Simulation summary

N_O in amorphous In-Zn oxide (In:Zn = 1:1), O site, d(O–Zn) = 1.97, 1.98, 2.02 Å and d(O–In) = 2.21 Å in the defect-free cell
functional: HSE06
remark: a learned potential made the glass; not checked against measurements, and a related check on crystals missed; one site in one model
(+/-) defect level above the top of the valence band: 1.30 eV

H-passivated Si(100)-2×1 with each dimer atom bonded to one H, SnCl4 adsorbed, slab cell with a surface area of 1.18 nm²
functional: HSE06-D3(BJ)//r2SCAN+rVV10
remark: not checked against measurements
non-dissociative adsorption energy (negative if bound): -0.57 eV